DFT results

When Ti$_3$Co$_2$Si$_3$ in Cmcm, no. 63 is calculated with r²SCAN, the first-neighbor distance r(Co–Si) is 2.20 Å and the first-neighbor distance r(Ti–Si) is 2.52 Å.

When Ba$_3$Cu$_2$O$_4$Cl$_2$ in Pmma, no. 51 is calculated with r2SCAN+U, the first-neighbor distance r(Cu–O) is 1.99 Å, the first-neighbor distance r(Cu–Cl) is 2.59 Å, the first-neighbor distance r(Ba–O) is 2.65 Å and the first-neighbor distance r(Ba–Cl) is 3.17 Å.

We ran r2SCAN+rVV10 on C$_{18}$H$_{15}$ClN$_4$O$_2$ in P$\bar{1}$, no. 2 and found that its first-neighbor distance r(H–O) is 0.98 Å, its first-neighbor distance r(H–N) is 1.04 Å, its first-neighbor distance r(C–H) is 1.08 Å, its shortest N–N distance is 1.27 Å, its first-neighbor distance r(C–N) is 1.32 Å and its first-neighbor distance r(C–O) is 1.33 Å.

When Cu₂TeSeS₂ in Cmc2₁ is calculated with r²SCAN, the first-neighbor distance r(Cu–S) is 2.29 Å, the first-neighbor distance r(Cu–Se) is 2.41 Å and the first-neighbor distance r(Te–S) is 2.48 Å.